Simulation summary

| Formula | Space group | Case | Functional | Remark | Result |
|---|---|---|---|---|---|
| cubic scandium oxide | - | V_O-Zr_Sc associate, lowest formation energy configuration for each q | r²SCAN | not checked against measurements | relaxation volume at charge +1, Fermi level at the top of the valence band 1.9 Å³; relaxation volume in charge state +1 with the Fermi level at the conduction band minimum 3.2 Å³; minimum dE_f/dε over defect orientations for biaxial tensile strain in the (001) plane, q = +1, EF at the VBM -37 meV/%; biaxial strain coefficient of the defect formation energy ((001) plane, tensile positive), highest value over all orientations, charge state +1, Fermi energy at the valence-band edge -11 meV/%; strain derivative of the defect formation energy for uniaxial stress along [110] (tensile strain positive), charge state +1, EF at the VBM, minimum over defect orientations -17 meV/%; formation energy change per unit tensile strain under [110] uniaxial stress, highest value over orientations, q = +1, EF at the valence band maximum 2 meV/% |
| zinc-blende ZnSe | F-43m, No. 216 | Cl_Se center, lowest formation energy configuration for each q | r²SCAN | not checked against measurements | relaxation volume at charge +1, Fermi level at the top of the valence band 5.3 Å³; relaxation volume in charge state +1 with the Fermi level at the conduction band minimum 15.8 Å³; rate of change of the formation energy with equibiaxial tensile strain in (001), charge +1, Fermi level at the top of the valence band -18 meV/%; formation energy change per unit tensile strain under [110] uniaxial stress, q = +1, EF at the valence band maximum -9 meV/% |
| 4H-SiC | P63mc | Cl on C's site next to P on Si's site, in its lowest form at each charge | HSE06 | not checked against measurements | relaxation volume at charge +1, Fermi level at the top of the valence band 11.3 Å³; relaxation volume in charge state +1 with the Fermi level at the conduction band minimum 11.7 Å³; rate of change of the formation energy with equibiaxial tensile strain in (001), charge +1, Fermi level at the top of the valence band -259 meV/%; strain derivative of the defect formation energy for uniaxial stress along [100] (tensile strain positive), charge state +1, EF at the VBM, minimum over defect orientations -111 meV/%; formation energy change per unit tensile strain under [100] uniaxial stress, highest value over orientations, q = +1, EF at the valence band maximum -86 meV/% |
| alpha-Al2O3 | R-3c | C on O's site next to F on O's site, in its lowest form at each charge | HSE06 | not checked against measurements | V_rel (q = 0) 7.7 Å³ |
| zinc-blende indium phosphide | - | P_In-Mg_In associate, lowest formation energy configuration for each q | DD-r2SCAN | - | relaxation volume at charge -1, Fermi level at the top of the valence band -14.4 Å³; relaxation volume in charge state -1 with the Fermi level at the conduction band minimum -28.5 Å³; minimum dE_f/dε over defect orientations for biaxial tensile strain in the (001) plane, q = -1, EF at the VBM 54 meV/%; biaxial strain coefficient of the defect formation energy ((001) plane, tensile positive), highest value over all orientations, charge state -1, Fermi energy at the valence-band edge 60 meV/%; strain derivative of the defect formation energy for uniaxial stress along [110] (tensile strain positive), charge state -1, EF at the VBM, minimum over defect orientations -4 meV/%; formation energy change per unit tensile strain under [110] uniaxial stress, highest value over orientations, q = -1, EF at the valence band maximum 64 meV/% |
| wurtzite beryllium oxide | P63mc, No. 186 | V_O-F_O associate, lowest-energy structure on the migration pathway | PBEsol | a rival form or path lies close; not checked against measurements | relaxation volume at charge +1, Fermi level at the top of the valence band 0.1 Å³; relaxation volume in charge state +1 with the Fermi level at the conduction band minimum 7.8 Å³ |
| m-hafnium oxide | - | Cu_i-Sn_Hf associate, lowest formation energy configuration for each q | HSE06 | not checked against measurements | relaxation volume at charge +1, Fermi level at the top of the valence band 7.2 Å³; relaxation volume in charge state +1 with the Fermi level at the conduction band minimum 7.2 Å³; rate of change of the formation energy with equibiaxial tensile strain in (001), charge +1, Fermi level at the top of the valence band -53 meV/%; formation energy change per unit tensile strain under [100] uniaxial stress, q = +1, EF at the valence band maximum -11 meV/% |
| rock-salt titanium nitride | Fm-3m, No. 225 | V_Ti-Ni_Ti associate, lowest-energy structure on the migration pathway | PBEsol | not checked against measurements | relaxation volume ΔV_rel -2.5 Å³ |